Calculated properties

Calculations on a slab model of the monoclinic Hf0.5Zr0.5O2 (001) surface (P21/c, free-standing, 6 cation layers) (layer-ordered Hf/Zr, (2×1) surface cell, no adsorbates, 1 Ca on Hf sites with 1 O vacancy per 53 Å² cell, dopants in the first cation layer on the face with the lower pre-doping vacuum level) with r2SCAN+rVV10 (remark: not checked against measurements) yield an E_sol per Ca (rocksalt CaO → monoclinic HfO2) of -0.921 eV per Ca and a doping-induced shift in the vacuum-level offset (high-E_vac side minus low-E_vac side, as assigned before doping) of 0.95 eV.